HgZn2Te3 [I-4m2] was studied in MS1 (remark: doubtful: it includes the strain energy of another functional's geometry), where its enthalpy of formation equals -0.4 eV atom⁻¹. Within r2SCAN+rVV10, ZrPtS3Te [P3m1] is found to have an enthalpy of formation of -1.1 eV atom⁻¹. IrCo3Si2 [Pmc21] was studied in MACE-MPA-0 (machine-learned potential), where its enthalpy of formation equals -0.5 eV atom⁻¹. Ba2SiTe4 [P21/m] was studied in HSE06, where its enthalpy of formation equals -1.2 eV atom⁻¹.